Formula, Symmetry, Functional, Remark, Energy of mixing from In3GaSe4 and In3GaTe4 in the R3m structure [meV/atom]
In3GaTe3Se, Pm, rev-vdW-DF2, -, 15.59
In3GaTe2Se2, Pm, B3LYP, doubtful: it includes the strain energy of another functional's geometry, 7.204